DFT results

Q: What does DFT-r2SCAN give for Ga7Ni5Y (Imm2, orthorhombic)?
A: The interband ε2 (3 eV) is 17 and the interband ε2 (5 eV) is 12.

Task: estimate the r²SCAN+rVV10 result for CaSrSb2As2 (Pm, monoclinic).
Answer: interband ε2 (3 eV) 7.7 and interband ε2 (5 eV) 8.4

Q: What does DFT-r2SCAN give for ZnPt2Ta (P4/mmm, tetragonal)?
A: The interband ε2 (3 eV) is 15 and the interband ε2 (5 eV) is 10.

Q: What does r²SCAN+rVV10 give for AlIrCa2 (R3m, rhombohedral)?
A: The interband ε2 (0.5 eV) is 58, the interband ε2 (0.75 eV) is 50, the interband ε2 (1 eV) is 16, the interband ε2 (1.25 eV) is 7.7, the interband ε2 (1.5 eV) is 4.7 and the interband ε2 (2 eV) is 9.5.

Task: estimate the DFT-r2SCAN result for RhRu2ZrB (P4/mmm, tetragonal).
Answer: interband ε2 (0.5 eV) 23, interband ε2 (0.75 eV) 25, interband ε2 (1 eV) 18, interband ε2 (1.25 eV) 14, interband ε2 (1.5 eV) 16 and interband ε2 (2 eV) 17

Q: What does DFT-r2SCAN give for Hf6RhGa2 (P-62m)?
A: The interband ε2 (0.5 eV) is 55, the interband ε2 (0.75 eV) is 35, the interband ε2 (1 eV) is 25, the interband ε2 (1.25 eV) is 22, the interband ε2 (1.5 eV) is 18 and the interband ε2 (2 eV) is 18.

Task: estimate the DFT-r2SCAN result for ZnMn2V (P4/mmm, tetragonal).
Answer: interband ε2 (0.5 eV) 3.8, interband ε2 (0.75 eV) 11, interband ε2 (1 eV) 17, interband ε2 (1.25 eV) 14, interband ε2 (1.5 eV) 21 and interband ε2 (2 eV) 20

Task: estimate the DFT-r2SCAN result for SnCu5Ge (P4/mmm, tetragonal).
Answer: interband ε2 (0.5 eV) 49, interband ε2 (0.75 eV) 17, interband ε2 (1 eV) 9.7, interband ε2 (1.25 eV) 7.6, interband ε2 (1.5 eV) 6.7 and interband ε2 (2 eV) 7.7